{"formula": "Li₂CuSi₂", "sg": "I4₁/amd", "xc": "r2SCAN", "incompressibility [GPa]": 68}
{"formula": "BiCdI2", "sg": "P-3m1", "xc": "r2SCAN+rVV10", "incompressibility [GPa]": 19}
{"formula": "Na2InGaSn4", "sg": "P21", "xc": "r2SCAN+rVV10", "incompressibility [GPa]": 40}
{"formula": "Fe₂Co", "sg": "P4/mmm", "xc": "r2SCAN", "incompressibility [GPa]": 196}
{"formula": "Nb₄Fe₅Sb₄", "sg": "P4̄3m", "xc": "r2SCAN", "incompressibility [GPa]": 160}
{"formula": "NiO2", "sg": "Pa-3", "xc": "r2SCAN+U", "incompressibility [GPa]": 182}
{"formula": "Mg₁₅NiO₁₆", "sg": "R3̄m", "xc": "r2SCAN+U", "incompressibility [GPa]": 170}
{"formula": "LuCu2ScS4", "sg": "P3m1", "xc": "r2SCAN", "incompressibility [GPa]": 87}
{"formula": "ScZrN", "sg": "P6̄m2", "xc": "r2SCAN+rVV10", "incompressibility [GPa]": 127}
{"formula": "skutterudite IrP₃", "sg": "Im3̄", "xc": "r2SCAN", "incompressibility [GPa]": 183}
{"formula": "Ag₆PbSnGe₆Si₂P₁₂", "sg": "Cm", "xc": "r2SCAN", "incompressibility [GPa]": 73}
{"formula": "Pd₃AuBi₈", "sg": "R3̄", "xc": "r2SCAN+rVV10", "incompressibility [GPa]": 81}
{"formula": "AlSi8As", "sg": "Pmn21", "xc": "r2SCAN+rVV10", "incompressibility [GPa]": 93}
{"formula": "KIn₄SnTe₆", "sg": "P3̄m1", "xc": "r2SCAN+rVV10", "incompressibility [GPa]": 41}
{"formula": "MgAg₃", "sg": "P6₃/mmc", "xc": "r2SCAN", "incompressibility [GPa]": 88}
{"formula": "FeNiB₂", "sg": "Pmn2₁", "xc": "r2SCAN", "incompressibility [GPa]": 246}